First-principles data

- ZrO2:(Sc,Mo) in the polar Pca2₁ phase, on 6.25% and 3.12% of cation sites respectively, unstressed, disorder represented by a single Zr29Sc2MoO64 quasirandom cell: r²SCAN (remark: not checked against measurements) a lattice parameter 5.286 Å, b 5.061 Å, c-axis length 5.091 Å